Calculations on trigonal ZrSe2(0001) on monazite-type LaVO4(010), coincidence cell 2 with r2SCAN+rVV10 with HSE06 band edges yield a valence offset (film less substrate) of 2.12 eV and a conduction offset (film less substrate) of -2.16 eV.
With r2SCAN+rVV10 with HSE06 band edges, we obtain for cubic NaBr(100) on orthorhombic CdP2(100) a valence offset (film less substrate) of -2.48 eV and a conduction offset (film less substrate) of 0.736 eV.
With r2SCAN+rVV10 with HSE06 band edges, we obtain for cubic KCl(110) on rhombohedral RbLaO2(10-14), coincidence cell 2 a valence offset (film less substrate) of -2.06 eV and a conduction offset (film less substrate) of -0.212 eV.
Calculations on cubic NaF(100) on cubic PtP2(110) with r2SCAN+rVV10 with HSE06 band edges yield a valence offset (film less substrate) of -3.87 eV and a conduction offset (film less substrate) of 3.21 eV.